With optB88-vdW on rev-vdW-DF2 geometries, we obtain for an ordered monolayer of the thiol C6HF5S (R-SH → RS* + H*, R = pentafluorophenyl, H* on a surface anion) on bare GaN(10-10) (4.06 molecules per nm², 2 per cell) (remark: not checked against measurements) a monolayer formation energy per molecule from the uncoated substrate and the vapor (negative values favorable) of -3.14 eV.

With optB88-vdW on rev-vdW-DF2 geometries, we obtain for an ordered monolayer of the alkyne C8H6 (R-C≡CH → RCC* + ½ H2, R = phenyl) on bare Ta(110) (4.35 molecules per nm², 2 per cell) (remark: not checked against measurements) a monolayer formation energy per molecule from the uncoated substrate and the vapor (negative values favorable) of -4.20 eV.

With optB88-vdW on rev-vdW-DF2 geometries, we obtain for an ordered monolayer of the amine C12H27N (R-NH2 → RNH2*, R = dodecyl) on bare (0001)-oriented titanium surface (3.85 molecules/nm², 2 per cell) (remark: not checked against measurements; r2SCAN+rVV10's magnetism here may be an artefact; without spin, though the layer may be magnetic) a monolayer formation energy per molecule from the uncoated substrate and the vapor (negative values favorable) of -2.50 eV.

Calculations on an ordered monolayer of the sulfonic acid C4H10O3S (R-SO3H → RSO3* + ½ H2, R = butyl) on bare Pt(111) (3.75 molecules per nm², 1 per cell) with BEEF-vdW on rev-vdW-DF2 geometries (remark: not checked against measurements) yield a monolayer formation energy per molecule from the uncoated substrate and the vapor (negative values favorable) of -0.25 eV and a work function of the surface without the monolayer of 5.92 eV.

With r2SCAN+rVV10 on rev-vdW-DF2 geometries, we obtain for an ordered monolayer of the phosphonic acid C11H23O3P (R-PO(OH)2 → RPO3H* + ½ H2, R = undec-10-enyl) on bare (111)-oriented rhodium surface (4.6 molecules/nm², 2 per cell) (remark: not checked against measurements) a monolayer formation energy per molecule from the uncoated substrate and the vapor (negative values favorable) of -2.54 eV and a work function of the surface without the monolayer of 5.25 eV.

Calculations on an ordered monolayer of the carboxylic acid C3H6O2 (R-COOH → RCOO* + ½ H2, R = ethyl) on bare (111)-oriented nickel surface (4.81 molecules/nm², 1 per cell) with rev-vdW-DF2 (remark: not checked against measurements) yield a monolayer formation energy per molecule from the uncoated substrate and the vapor (negative values favorable) of -1.00 eV, an areal reaction energy ΔE/A (uncoated surface and gas as reference, ΔE < 0 favorable) of -4.8 eV/nm² and a work function of the surface without the monolayer of 5.37 eV.

With BEEF-vdW on rev-vdW-DF2 geometries, we obtain for an ordered monolayer of the carboxylic acid C13H23F3O2 (R-COOH → RCOO* + ½ H2, R = 12,12,12-trifluorododecyl) on bare Co(0001) (3.17 molecules per nm², 1 per cell) (remark: not checked against measurements) a monolayer formation energy per molecule from the uncoated substrate and the vapor (negative values favorable) of -1.52 eV and a work function of the surface without the monolayer of 5.14 eV.

With optB88-vdW on rev-vdW-DF2 geometries, we obtain for an ordered monolayer of the alkyne C20H38 (Ge-H* + R-C≡CH → Ge-CH=CHR*, R = octadecyl) on Ge(111) with every atop Ge site capped by one H atom (4.81 molecules/nm², 2 per cell) (remark: not checked against measurements) a monolayer formation energy per molecule from the uncoated substrate and the vapor (negative values favorable) of -4.12 eV.